Crystal; Symmetry; Case; Theory; Remark; Result; experiment
Ge2PbSi; P-4m2; -; PET-MAD-S 1.6 (machine-learned potential); without LO-TO splitting; ω_max(Γ) 355 cm⁻¹; -
O7ScSi2Y; C2; biaxially strained by +2% in the (010) plane; PBE0; -; calculated bandgap energy 7.41 eV; -
Ga2NP; Ima2; C2 ordered phase; DFT-PBEsol; -; total-energy difference E − E(ordered P-4m2) 18.26 meV atom⁻¹; -
CuAsSe2; R3m; -; DFT-PBE; -; calculated minimum direct band gap 0.723 eV; -
KNbS3; R3m; -; DFT-PBEsol; -; static relative permittivity 37.8; -
ordered Hf0.5Zr0.5WMo; Imm2; -; DFT-PBEsol; -; cell volume per atom 17.9 Å³/atom; -
VCo3Si4; R3; -; optB88-vdW; -; density of states N(E) averaged over approximately EF ± 0.2 eV 0.901 states/eV per atom; -
ordered MgS0.8Se0.2; I-4m2; -; DFT (r2SCAN); -; formation energy from the elements -1.61 eV per atom; -
Sn4S5Se3; P3m1; -1.5% biaxial strain in the (0001) plane; MACE-MPA-0+D3(BJ) (machine-learned potential); -; cell volume per atom 23.2 Å³/atom; -
ottemannite Sn2S3; Pnma; +1% biaxial strain in the (010) plane; rVV10; -; calculated minimum direct band gap 0.639 eV; -
HfSe4Sn; P-3m1; biaxially strained by -0.8% in the (0001) plane; PBE+D3(BJ); doubtful: the gap is so narrow that the bands may be inverted; electron effective mass m* 0.35 m_e; -
GeTi; Fm-3m; -; DFT-PBE; -; "ρ_calc 5.710 g cm⁻³; mean NN distance 2.597 Å; lattice constant a 5.195 Å; average of the 6 shortest interatomic distances from the Ge site 2.597 Å"; GeTi (orthorhombic, Pmm2): density = 5.86 g/cm³